BiTaO4 (C2) | DFT-HSE06 | theoretical density: 8.182 g/cm^3 | average nearest-neighbor distance: 1.966 Å | a: 5.759 Å | c-axis length: 6.141 Å | angle β between the conventional lattice vectors a and c: 109.6 degrees | mean bond length between the Ta site and its 4 nearest neighbours: 1.940 Å [measured: BiTaO4 (phase not stated): density 9.149 g/cm³ (from XRD lattice parameters)]
ordered Sr0.25Ba0.75S (R-3m) | DFT-r2SCAN | theoretical density: 4.110 g/cm^3 | average nearest-neighbor distance: 3.152 Å | a: 4.473 Å | c-axis length: 43.93 Å | mean bond length between the Ba site and its 6 nearest neighbours: 3.194 Å
intermetallic ZrZn5 (Cmmm) | DFT-r2SCAN | theoretical density: 7.403 g/cm^3 | average nearest-neighbor distance: 2.666 Å | a: 4.025 Å | b lattice parameter: 11.29 Å | c-axis length: 4.127 Å | mean bond length between the Zr site and its 12 nearest neighbours: 2.851 Å
InGaAl2N4 (Cm) | DFT-r2SCAN | theoretical density: 5.137 g/cm^3 | average nearest-neighbor distance: 1.926 Å | a: 11.91 Å | b lattice parameter: 3.223 Å | c-axis length: 5.604 Å | angle β between the conventional lattice vectors a and c: 117.8 degrees
intermetallic Y2CuPd (Fm-3m) | DFT-r2SCAN | theoretical density: 6.830 g/cm^3 | average nearest-neighbor distance: 3.017 Å | a: 6.967 Å | mean bond length between the Cu site and its 8 nearest neighbours: 3.017 Å
B2 ZnY (Pm-3m) | DFT-PBEsol | theoretical density: 5.875 g/cm^3 | average nearest-neighbor distance: 3.048 Å | a: 3.520 Å | mean bond length between the Zn site and its 8 nearest neighbours: 3.048 Å [measured: a = 3.577 Å (CsCl type, 298 K)]
intermetallic Au5Al (P4/mmm) | DFT-r2SCAN | theoretical density: 16.43 g/cm^3 | average nearest-neighbor distance: 2.794 Å | a: 3.379 Å | c-axis length: 8.954 Å | mean bond length between the Au site and its 12 nearest neighbours: 2.950 Å
cesium yttrium indium iodide (CsYIn2I6) (R3) | DFT-r2SCAN | theoretical density: 4.048 g/cm^3 | average nearest-neighbor distance: 3.198 Å | a: 8.636 Å | c-axis length: 23.11 Å | average distance d_avg from In to the 6 nearest atoms: 3.472 Å
In2Al2N3Sb (Cm) | DFT-r2SCAN | theoretical density: 5.436 g/cm^3 | average nearest-neighbor distance: 2.059 Å | a: 13.49 Å | b lattice parameter: 3.408 Å | c-axis length: 6.548 Å | angle β between the conventional lattice vectors a and c: 114.8 degrees
AlCOY (P6_3mc) | DFT-r2SCAN | theoretical density: 4.464 g/cm^3 | average nearest-neighbor distance: 1.998 Å | a: 3.439 Å | c-axis length: 10.45 Å | mean bond length between the Y site and its 6 nearest neighbours: 2.405 Å
tantalum tungsten rhenium phosphide (Ta2WReP4) (P-6m2) | DFT-r2SCAN | theoretical density: 11.89 g/cm^3 | average nearest-neighbor distance: 2.463 Å | a: 3.273 Å | c-axis length: 12.88 Å | mean bond length between the Re site and its 6 nearest neighbours: 2.435 Å
beryllium zinc telluride (BeZn3Te4) (R3m) | DFT-HSE06 | theoretical density: 5.435 g/cm^3 | average nearest-neighbor distance: 2.574 Å | a: 4.255 Å | c-axis length: 41.82 Å | mean bond length between the Be site and its 4 nearest neighbours: 2.530 Å
CHf2N3Ti2 (P3m1) | DFT-r2SCAN | theoretical density: 9.739 g/cm^3 | average nearest-neighbor distance: 2.187 Å | a: 3.070 Å | c-axis length: 10.58 Å | mean bond length between the Ti site and its 6 nearest neighbours: 2.179 Å
yttrium aluminum fluoride (YAlF6) (Fm-3m), -1.5% biaxial strain in the (001) plane | DFT-r2SCAN | theoretical density: 3.124 g/cm^3 | average nearest-neighbor distance: 1.832 Å | shortest Al–neighbor distance in the first coordination shell: 1.779 Å | maximum distance from Al to its first-shell neighbors: 1.812 Å | strain along the (001) plane normal: 0.287 %
ordered In0.5Ga0.25Al0.25Sb (Amm2) | DFT-HSE06 | theoretical density: 5.279 g/cm^3 | average nearest-neighbor distance: 2.718 Å | a: 4.486 Å | b lattice parameter: 8.967 Å | c-axis length: 12.72 Å | average distance d_avg from In to the 4 nearest atoms: 2.811 Å
cesium iridium selenide (CsIrSe2) (P-3m1) | DFT-r2SCAN | theoretical density: 7.760 g/cm^3 | average nearest-neighbor distance: 2.794 Å | a: 3.900 Å | c-axis length: 7.848 Å | mean bond length between the Se site and its 3 nearest neighbours: 2.543 Å